DFT results

Ga2GeSe [I-42d], (110) surface, 10.1 Å film by HISS -> EA 3.92 eV
AsBaCaF, (101)-oriented film, around 8 Å in thickness, indices relative to the ordered structure's axes, outermost Ca exchanged for Cd by HSE06 hybrid DFT -> EA 2.50 eV
Br6Na3V [No. 5], (100) facet, 10.1 Å thick film by r2SCAN meta-GGA (remark: doubtful: the cells may differ in a second way, such as a distortion that only some of them made, so their differences needn't come from the stated change) -> EA 5.88 eV
ferroelectric orthorhombic O2Zr, (110) facet, 10.9 Å thick film by DFT-LDA -> EA 2.58 eV [measured: O2Zr (phase not stated): electron affinity = 2.5 eV]
SrSbO2Cl [Cmcm], (100) surface, 5.6 Å film by HSE06 hybrid DFT -> EA 3.65 eV
Bi2Sb4Se3Te6 [No. 8], two-dimensional (2D) nanosheet, 2-layer stack by r2SCAN+D3(BJ)-ATM (remark: doubtful) -> EA 4.46 eV
AgCl3Na2 [No. 71], (001) facet, 11.7 Å thick film by DFT (PBEsol) -> EA 2.40 eV
Bi3S6Sc [No. 11], (010) facet, 7.7 Å thick film by optPBE-vdW -> EA 4.38 eV
MoSe2Te2W [No. 8], two-dimensional (2D) nanosheet, 2-layer stack by r2SCAN+D3(BJ) (remark: doubtful) -> EA 3.90 eV
Mo3S5Te, I-on-S substitution (site 3 of 5) in a sheet, substituted fraction x = 1/15 by r2SCAN+D3(BJ) (remark: doubtful) -> EA 4.10 eV
Ag2Al2SSe3 [No. 5], (100) facet, 10.8 Å thick film by r2SCAN meta-GGA -> EA 4.40 eV
AlInS2 [No. 5], (100) facet, 5.0 Å thick film by r2SCAN meta-GGA -> EA 2.66 eV